PdCd₄Au₂ (P-4m2, #115)
functional: DFT (PBEsol)
average volume per atom: 19.4 Å³/atom

TiVN₂ (P-3m1, #164), superlattice with 3/3 periodicity
functional: PET-OMat-S (machine-learned potential)
average volume per atom: 9.2 Å³/atom

NiB (Cmcm)
functional: MS-B86bl
ΔHf: -0.25 eV/atom
experiment: formation enthalpy -46.4 kJ/mol (orthorhombic, 298 K)

AlGaS₂Te (Pmm2, #25), superlattice with 2/2 periodicity
functional: HSE06 hybrid DFT
average volume per atom: 25.9 Å³/atom

NiPdAl (P4/nbm, #125), superlattice with 2/2 periodicity
functional: r2SCAN meta-GGA
electronic DOS in a window of about ±0.4 eV centered on the Fermi energy: 0.533 states/eV per atom

Ni₂ZrTi (C2/m, #12), superlattice with 2/2 periodicity
functional: EAM (force field)
remark: doubtful: it relaxed to a cell whose proportions differ from the given one's by over 8%
bulk elastic modulus: 123 GPa

Zr₂Fe₃W (R-3m, #166)
functional: DFT (PBEsol)
single-crystal elastic constant C13: 150.2 GPa
single-crystal elastic constant C33: 310.4 GPa
single-crystal elastic constant C44: 62.91 GPa
max. Γ phonon freq. (computed cell): 316.6 cm^-1
maximum local spin moment: 0.691 μ_B
Poisson's ratio νH in the Hill approximation: 0.333

TaTiSi4 (F222), 1 + 1 superlattice
functional: r2SCAN+D3(BJ)+SOC
average volume per atom: 13.9 Å³/atom

La2AuZnGe2 (P-6m2)
functional: r2SCAN meta-GGA
mass density: 7.963 g/cm³
average nearest-neighbor distance ⟨dNN⟩: 2.775 Å
unit-cell parameter a: 4.363 Å
c-axis lattice parameter: 8.671 Å
mean Ge–neighbor distance (3 nearest neighbors): 2.519 Å

ZrTiMo₂Mg₂C₂ (P3m1, #156), superlattice with 2/2 periodicity
functional: r2SCAN meta-GGA
computed band gap Eg: 0.00 eV

BaSrNi₂Zn₂Si₂Ge₂ (P2, #3), superlattice with 2/2 periodicity
functional: DFT (PBEsol)
average volume per atom: 18.2 Å³/atom

HfAg (P4/nmm, #129)
functional: r2SCAN meta-GGA
ΔHf: -0.12 eV/atom

Zr₈FeNiCo₂ (P42₁2, #90), superlattice with 2/2 periodicity
functional: r2SCAN meta-GGA
electronic DOS in a window of about ±0.4 eV centered on the Fermi energy: 1.037 states/eV per atom

KRbTiCl₅ (Pmm2, #25), superlattice with 2/2 periodicity
functional: r2SCAN meta-GGA
average volume per atom: 30.0 Å³/atom

BaCaZn₂Bi₂H₂ (Pm, #6), superlattice with 2/2 periodicity
functional: HSE06 hybrid DFT
mass density: 6.608 g/cm³
average nearest-neighbor distance ⟨dNN⟩: 2.183 Å
unit-cell parameter a: 5.114 Å
cell parameter along the b axis: 4.570 Å
c-axis lattice parameter: 15.66 Å
angle between the a and c axes of the conventional cell: 90.27 deg

SrCaO₂ (R-3m, #166), superlattice with 1/1 periodicity
functional: r2SCAN meta-GGA
mass density: 4.264 g/cm³
average nearest-neighbor distance ⟨dNN⟩: 2.473 Å
unit-cell parameter a: 3.526 Å
c-axis lattice parameter: 17.33 Å
mean Sr–neighbor distance (6 nearest neighbors): 2.545 Å
mean Ca–neighbor distance (6 nearest neighbors): 2.449 Å

Zn₂Si (Fm-3m, #225)
functional: DFT (PBEsol)
bulk elastic modulus: 83 GPa

SrCaGe₂O₆ (Pmma, #51), superlattice with 2/2 periodicity
functional: MACE-MPA-0 (machine-learned potential)
average volume per atom: 11.2 Å³/atom

CdHgMg4S2Te3Se (Cm), 2 + 2 superlattice
functional: HSEsol
computed band gap Eg: 1.34 eV

PdTeSe (P-3m1), 2 + 2 superlattice
functional: mBEEF
electronic DOS in a window of about ±0.4 eV centered on the Fermi energy: 0.420 states/eV per atom

HfTiCu3 (P4mm), 1 + 1 superlattice
functional: SevenNet-0 (machine-learned potential)
bulk elastic modulus: 136 GPa

Hf₄GaSn (P4/mcc, #124), superlattice with 1/1 periodicity
functional: PET-MAD-S 1.6 (machine-learned potential)
Voigt–Reuss–Hill shear modulus: 58.45 GPa
polycrystalline Young's modulus (Hill): 148.2 GPa
Poisson's ratio νH in the Hill approximation: 0.268
polycrystalline longitudinal elastic wave velocity vl: 3.930 km/s
transverse sound velocity vt of the polycrystalline aggregate: 2.213 km/s
elastic-constant Debye temperature TD: 266.0 K

Nb4C3 (R-3m)
functional: HSE12
electronic DOS in a window of about ±0.4 eV centered on the Fermi energy: 0.215 states/eV per atom

YNi₂In (Pmma, #51)
functional: DFT (PBEsol)
average volume per atom: 17.2 Å³/atom